DFT results

When SrGeCl4 (space group P4/nmm) is calculated with optB88-vdW, the volume is 26 Å³ per atom.
When TaSSe (space group P-6m2) is calculated with PBE+D3(BJ), the volume is 20 Å³ per atom.